bare Si(100), with buckled dimers (p(2×2)), surface Si atom (bonded to 3 Si, and to Ti of the adsorbate; 0.2 Å below the adsorbate-free surface's top heavy atom) beside the adsorbed product of the step Ti(NMe2)4 → Ti(NMe2)3* + NMe2*, coverage 0.85 per nm²
functional: PBEsol ΔSCF on r2SCAN+rVV10 geometries
remark: its lab check passed, but had no case like this; the product may have lower forms
core-level Si 2p3/2 binding energy (from the vacuum level of the adsorbate-free surface, calibrated to one measured line): 103.98 eV
core-level Si 2p3/2 binding-energy shift (relative to the substrate's own line): -0.36 eV

clean β-Si3N4(0001) slab, surface Si atom (bonded to 3 N, and to As of the adsorbate; 0.3 Å below the adsorbate-free surface's top heavy atom) beside intact adsorbed AsH3, adsorbed at an areal density of 0.67/nm²
functional: HSE06 ΔSCF on r2SCAN+rVV10 geometries
remark: its lab check passed, but had no case like this; the surface is metastable, as it has a lower form; at best metastable, as a reacted form is lower
core-level Si 2p3/2 binding energy (from the vacuum level of the adsorbate-free surface, calibrated to one measured line): 106.83 eV
core-level Si 2p3/2 binding-energy shift (relative to the substrate's own line): 0.02 eV